According to HSEsol, LiBaBr$_3$ (lithium barium bromide) (Pnma) has a heat of formation of -2.16 eV atom⁻¹. At the DFT (PBE) level, NaHF2 (I4/m) (no spin) shows a heat of formation of -2.21 eV atom⁻¹. As measured, NaHF2 (trigonal, R-3m) has a formation enthalpy of -922 kJ/mol (298 K). According to r2SCAN+rVV10, Ta$_4$VC$_5$ (tantalum vanadium carbide) (C2/m) has a heat of formation of -0.68 eV atom⁻¹. At the r2SCAN meta-GGA level, Li3AuC4 (I4/mmm) shows a heat of formation of 0.16 eV atom⁻¹. At the r2SCAN+U level, NiFe$_2$TcO$_6$ (nickel iron technetium oxide) (R32) shows a heat of formation of -1.61 eV atom⁻¹. According to r2SCAN+rVV10, RbCuF$_4$ (rubidium copper fluoride) (Cmcm) has a heat of formation of -2.20 eV atom⁻¹. According to DFT (PBEsol), YSbO$_4$ (P2/c) has a heat of formation of -2.44 eV atom⁻¹. At the DFT (PBE) level, SrCd$_2$Sb$_2$ (strontium cadmium antimonide) (P$\bar{3}$m1) shows a heat of formation of -0.52 eV atom⁻¹. According to r2SCAN meta-GGA, NaB2AsO6 (P1) has a heat of formation of -2.08 eV atom⁻¹. At the r2SCAN meta-GGA level, NaPt$_6$TlB$_2$ (sodium platinum thallium boride) (P6/mmm) shows a heat of formation of -0.42 eV atom⁻¹. According to r2SCAN+rVV10, KTbS2 (R-3m) has a heat of formation of -2.21 eV atom⁻¹. At the DFT (PBE) level, Ta$_4$WGe$_3$B (Cmcm) shows a heat of formation of -0.31 eV atom⁻¹. According to r2SCAN+U, Na2MnPdF6 (P21/c) has a heat of formation of -2.53 eV atom⁻¹. According to DFT (PBE), LaBiO$_2$Te (Cmcm) has a heat of formation of -1.93 eV atom⁻¹. According to r2SCAN+rVV10, TlTiTe2 (R3m) has a heat of formation of -0.63 eV atom⁻¹. At the r2SCAN meta-GGA level, MnInZrF$_9$ (manganese indium zirconium fluoride) (P3m1) shows a heat of formation of -3.31 eV atom⁻¹. At the DFT (PBE) level, ZrNb3Ru4 (Im-3m) shows a heat of formation of -0.28 eV atom⁻¹. At the r2SCANh level, NaGdTiGeO$_6$ (Pc) shows a heat of formation of -2.84 eV atom⁻¹. According to DFT (PBE), LaLu$_2$O$_4$I (Cmcm) has a heat of formation of -3.15 eV atom⁻¹. According to r2SCAN meta-GGA, intermetallic ScPt$_2$In (I4/mmm) has a heat of formation of -1.01 eV atom⁻¹. At the DFT (PBE) level, caesium triiodide (CsI$_3$) (Pnma) shows a heat of formation of -0.85 eV atom⁻¹. Experiment gives it a formation enthalpy of -361 kJ/mol (orthorhombic). According to r2SCAN+rVV10, Sr$_3$NCl$_3$ (Pm$\bar{3}$m) has a heat of formation of -2.10 eV atom⁻¹. According to DFT (PBE), C15 HfCr$_2$ has a heat of formation of -0.10 eV atom⁻¹. At the r2SCAN meta-GGA level, Ti2Hg4O (P-3m1) shows a heat of formation of -0.74 eV atom⁻¹.